Simulation summary

Compound	System	Method	Remark	Result
α-cristobalite SiO2(101) slab with 4.9 single Si–OH groups per square nanometer of surface	reaction O-Hf(OiPr)3* → O-HfH(OiPr)2* + Me2C=O (β-hydride elimination; following O-H* + Hf(OiPr)4 → O-Hf(OiPr)3* + iPrOH; the grafted Hf is bonded to one O and one OH of the surface), cell area 1.63 nm²	r2SCAN+rVV10	charges from the smooth valence density	q_Bader(reacting Hf) at the TS 2.56 e; q_Bader(reacting C) at the TS 0.90 e; q_Bader(reacting O) at the TS -1.25 e; q_Bader(reacting H) at the TS -0.55 e
bare m-HfO2(-111)	reaction NH3 → NH2* + H* (dissociative adsorption), cell area 1.31 nm²	r2SCAN+rVV10	charges from the smooth valence density	q_Bader(reacting Hf) at the TS 2.66 e; q_Bader(reacting O) at the TS -1.32 e; q_Bader(reacting N) at the TS -1.37 e; q_Bader(reacting H) at the TS 0.62 e